First-principles data

formula & symmetry & theory & result & experiment \\
\hline
Pt₅₆IrCo₁₅ & Cm & r2SCAN & theoretical density 18.95 g/cm³; energy above the lowest-energy combination of other phases 21 meV atom⁻¹; cohesive energy 5.60 eV atom⁻¹; density of states at the Fermi energy 0.90 per eV per atom & - \\
LuO & Fm-3m & r2SCAN & theoretical density 12.35 g/cm³; cohesive energy 6.42 eV atom⁻¹; density of states at the Fermi energy 0.363 per eV per atom & - \\
KHC₂O & P1 & r2SCAN+rVV10 & theoretical density 2.20 g/cm³; energy above the lowest-energy combination of other phases 43 meV atom⁻¹; cohesive energy 5.15 eV atom⁻¹ & - \\
Ca7Cu8ZnO16 & P4mm & HSE06 & theoretical density 4.88 g/cm³; energy above the lowest-energy combination of other phases 63 meV atom⁻¹ & - \\
SnGe2Si2 & C2 & r2SCAN+rVV10 & theoretical density 4.53 g/cm³; energy above the lowest-energy combination of other phases 47 meV atom⁻¹; cohesive energy 4.20 eV atom⁻¹ & - \\
Cu7Sn6 & R32 & r2SCAN & theoretical density 8.30 g/cm³; energy above the lowest-energy combination of other phases 19 meV atom⁻¹; cohesive energy 3.58 eV atom⁻¹; density of states at the Fermi energy 0.30 per eV per atom & - \\
Chevrel-phase Mo₃MgSe₄ & P-1 & r2SCAN & theoretical density 6.24 g/cm³; energy above the lowest-energy combination of other phases -2 meV atom⁻¹; cohesive energy 4.38 eV atom⁻¹ & - \\
K3TaO4 & Pnma & r2SCAN+rVV10 & theoretical density 4.30 g/cm³; energy above the lowest-energy combination of other phases 15 meV atom⁻¹; cohesive energy 5.29 eV atom⁻¹ & - \\
dicesium sulfide & I4/mcm & r2SCAN+rVV10 & theoretical density 3.97 g/cm³; energy above the lowest-energy combination of other phases 163 meV atom⁻¹; cohesive energy 2.66 eV atom⁻¹ & Cs2S (Pnma): density 4.15 g/cm³ (pycnometric), cohesive energy 2.74 eV per atom (heats of formation) \\
TaCN3 & R-3c & r2SCAN & theoretical density 8.08 g/cm³; cohesive energy 6.42 eV atom⁻¹ & - \\
LaYB2O6 & P-1 & r2SCAN & theoretical density 4.88 g/cm³; energy above the lowest-energy combination of other phases 27 meV atom⁻¹; cohesive energy 7.05 eV atom⁻¹ & - \\
Ga₂MgTe₄ & I-4 & r2SCAN & theoretical density 4.89 g/cm³; energy above the lowest-energy combination of other phases -7 meV atom⁻¹; cohesive energy 2.95 eV atom⁻¹ & - \\
Mo₂V₃O₁₂ & Pbcn & r2SCAN & theoretical density 3.33 g/cm³; energy above the lowest-energy combination of other phases 34 meV atom⁻¹; cohesive energy 5.84 eV atom⁻¹; density of states at the Fermi energy 0.21 per eV per atom & - \\
La₂Ca₃Te₂O₁₂ & P2₁/c & r2SCAN & theoretical density 5.29 g/cm³; energy above the lowest-energy combination of other phases 26 meV atom⁻¹; cohesive energy 5.43 eV atom⁻¹ & - \\
Mg4HgS5 & I4/m & r2SCAN+rVV10 & theoretical density 4.16 g/cm³; energy above the lowest-energy combination of other phases 65 meV atom⁻¹; cohesive energy 3.68 eV atom⁻¹ & - \\
Sn₃Pt₂Ni & P6₃/mmc & r2SCAN & theoretical density 11.62 g/cm³; energy above the lowest-energy combination of other phases -3 meV atom⁻¹; cohesive energy 4.79 eV atom⁻¹; density of states at the Fermi energy 0.38 per eV per atom & - \\